Computed values

Q: What does PBE+D3(BJ) give for an atomically thin sheet of ordered InTe₀.₅Se₀.₅ (R3m) (layer count 1)?
A: The mean nearest-neighbour (NN) spacing is 2.755 Å, the thickness t measured between outermost atomic centres is 5.492 Å and the a is 4.173 Å.

Q: What does DFT (PBE) give for a film with its surfaces parallel to the (001) planes of NiZr (t ≈ 8 Å, outermost Ni atoms replaced with Si)?
A: The mean nearest-neighbour (NN) spacing is 2.589 Å, the thickness t measured between outermost atomic centres is 6.259 Å and the substituent–host NN distance in the slab is 2.531 Å.

Task: estimate the PBE+D3(BJ) result for a sheet of AlCl3 (C2/m) (5 layers).
Answer: mean nearest-neighbour (NN) spacing 2.330 Å, thickness t measured between outermost atomic centres 26.16 Å and mean spacing of neighbouring layers 5.871 Å

Task: estimate the r2SCAN meta-GGA result for the c-boron arsenide(110) surface (8.4 Å thin film).
Answer: mean nearest-neighbour (NN) spacing 2.035 Å, geometric slab thickness excluding atomic radii 7.124 Å and minimum distance between any two atoms 2.002 Å

Task: estimate the DFT (PBE) result for the antifluorite sodium selenide(110) surface (4.8 Å thin film).
Answer: mean nearest-neighbour (NN) spacing 2.861 Å, geometric slab thickness excluding atomic radii 2.267 Å and minimum distance between any two atoms 2.861 Å

Task: estimate the DFT (PBE) result for the VTa₂C₃(110) surface (I4/mmm) (8.8 Å thin film).
Answer: mean nearest-neighbour (NN) spacing 2.081 Å, geometric slab thickness excluding atomic radii 6.700 Å and minimum distance between any two atoms 1.956 Å

Task: estimate the DFT-LDA result for the PtFeMn(112̄0) surface (P3m1) (5.1 Å thin film) (remark: doubtful).
Answer: mean nearest-neighbour (NN) spacing 2.282 Å, geometric slab thickness excluding atomic radii 4.005 Å and minimum distance between any two atoms 2.176 Å

Task: estimate the PBE+D3(BJ) result for an atomically thin sheet of BiSbSTe₂ (R3m) (3-layer-thick film).
Answer: mean nearest-neighbour (NN) spacing 2.932 Å, thickness t measured between outermost atomic centres 26.56 Å and mean spacing of neighbouring layers 9.685 Å

Task: estimate the DFT (PBE) result for the (010) surface of Al2InGa2P3As2 (Cm) (6.0 Å film).
Answer: mean nearest-neighbour (NN) spacing 2.409 Å, geometric slab thickness excluding atomic radii 4.799 Å and minimum distance between any two atoms 2.343 Å

Q: What does DFT (PBEsol) give for the ordered ZnSe₀.₄Te₀.₆(112̄0) surface (R3m) (4.2 Å thin film)?
A: The mean nearest-neighbour (NN) spacing is 2.466 Å, the geometric slab thickness excluding atomic radii is 2.777 Å and the minimum distance between any two atoms is 2.365 Å.

Task: estimate the r²SCAN+D3(BJ) result for an atomically thin sheet of coccinite (mercuric iodide) (5-layer-thick film).
Answer: mean nearest-neighbour (NN) spacing 2.827 Å, thickness t measured between outermost atomic centres 28.80 Å and mean spacing of neighbouring layers 6.313 Å

Q: What does DFT (PBE) give for a film with its surfaces parallel to the (112̄0) planes of As (arsenic) (t ≈ 10 Å, outermost As atoms replaced with P)?
A: The mean nearest-neighbour (NN) spacing is 2.294 Å, the thickness t measured between outermost atomic centres is 7.027 Å and the substituent–host NN distance in the slab is 2.447 Å.